DFT results

hydroxylated monoclinic HfO2 (-111) facet with 2.3 terminal OH and 2.3 μ-OH groups per nm², surface Hf atom (bonded to 6 O, and to O of the adsorbate; 1.6 Å below the adsorbate-free surface's top heavy atom) beside the adsorbed product of the step O-H* + VOCl3 → O-VOCl2* + HCl, coverage 0.76 × 10¹⁴ cm⁻²
functional: r²SCAN ΔSCF on r²SCAN+rVV10 geometries
remark: its lab check passed, but had no case like this; the product may have lower forms; less sure for a transition metal in a compound
Hf 4f7/2 chemical shift referenced to the substrate's own Hf 4f7/2 line: 0.11 eV
initial-state contribution to the Hf 4f7/2 core-level shift relative to the substrate peak: 0.02 eV
final-state relaxation term in BE(Hf 4f7/2) − BE(substrate Hf 4f7/2): 0.09 eV